| Formula | Symmetry | System | Method | Result |
|---|---|---|---|---|
| EuZnIn12Se7S7 | R3 | - | r2SCAN+rVV10 | modulus of elasticity in shear 10 GPa; Young's modulus of elasticity 27 GPa |
| CoRu3 | P63/mmc | - | r2SCAN | density ρ 11.78 g/cm^3; E_hull (compound itself excluded from the hull) 130 meV atom⁻¹; atomisation energy per atom 5.76 eV per atom; Fermi-level density of states 0.99 per eV per atom |
| orthorhombic CsNO3 | Pmmn, no. 59 | (100)-oriented surface | r2SCAN+rVV10 | surface energy 0.21 J/m² |
| tetragonal NaLa(CN2)2 | I422, no. 97 | - | r2SCAN | volume 12.8 Å3/atom |